Calculated properties

With r2SCAN+U, we obtain for NaTlRhMo₂O₃(PO₄)₃ in P1 a formation energy of -2.05 eV per atom.
With r2SCAN+U, we obtain for Cu₃Ni₄O₇ in P1 a formation energy of -0.98 eV per atom.
With r2SCAN meta-GGA, we obtain for YGeO₃ in P4₁2₁2 (without spin polarization) a formation energy of -2.77 eV per atom.
Calculations on Ti₄RuGe in P3m1 with r2SCAN meta-GGA yield a formation energy of -0.57 eV per atom.
With r2SCAN meta-GGA, we obtain for Ba2ScCrN4 in P-1 a formation energy of -1.16 eV per atom.
With DFT (PBEsol), we obtain for ZrW₂B₆ in R-3m a formation energy of -0.60 eV per atom.
With r2SCAN meta-GGA, we obtain for PaFe₂ in P6₃/mmc a formation energy of -0.02 eV per atom.
With r2SCAN meta-GGA, we obtain for CaCo3Cu5 in Amm2 a formation energy of -0.03 eV per atom.
Calculations on rutile-type ZrO₂ in P4₂/mnm with r2SCAN+rVV10 yield a formation energy of -3.73 eV per atom. Measurements on ZrO2 (baddeleyite, P21/c) find a formation enthalpy of -1100.6 kJ/mol.
With HSE06 hybrid DFT, we obtain for BeSiN2 in R32 a formation energy of -1.17 eV per atom.
Calculations on BaCrMoTe₄ in Pnma with r2SCAN meta-GGA yield a formation energy of -0.76 eV per atom.
With r2SCAN meta-GGA, we obtain for K2CuMn2(SeH)Se3 in Aem2 a formation energy of -0.88 eV per atom.